| formula | case | theory | remark | harmonic frequency [cm-1] |
|---|---|---|---|---|
| amorphous SiO2 slab bearing 4.1 OH per square nanometer of surface | band of the O-H stretch of weakly hydrogen-bonded OH bonded to Si (one mode per cell) at the reacting site before the step O-H* + O-HfI3* → (O)2HfI2* + HI (earlier: HfI4 binds at O-H and loses I as HI), 1.5 nm² per periodic cell | rev-vdW-DF2 | such values missed their lab check in r2SCAN+rVV10; one small patch, and a learned potential made the glass | 3497 |